Formula; System; Functional; Remark; Linear lattice strain per dopant density [Å³]; Theoretical change in the band gap from the dopants' lattice strain alone [eV]
In2O3 (Ia-3) doped on In sites at an atomic ratio Y/(Y + In) = 6.25% (1.9×10²¹ cm⁻³); periodic array of neutral dopants, site beside 6 O, at the undoped r2SCAN lattice, site symmetry 2; DFT (r2SCAN); "not checked against measurements; another form is close in energy, and other methods may prefer it"; 1.56; -0.051
boron-doped Si3Ge (P-4m2) containing 2.5×10²⁰ cm⁻³ of substitutional B_Si (0.694% of that sublattice); ordered alloy, periodic array of neutral dopants, site beside 4 Si, at the undoped r2SCAN lattice, site symmetry -42m; DFT (r2SCAN); "not checked against measurements; another form is close in energy, and other methods may prefer it"; -6.17; -0.013
Ti-substituted In2O3 (Ia-3, 3.12% of In atoms replaced, dopant density 9.5×10²⁰ cm⁻³); periodic array of neutral dopants, site beside 6 O, at the undoped r2SCAN lattice, site symmetry 2; DFT (r2SCAN); "not checked against measurements; another form is close in energy, and other methods may prefer it"; -0.83; 0.014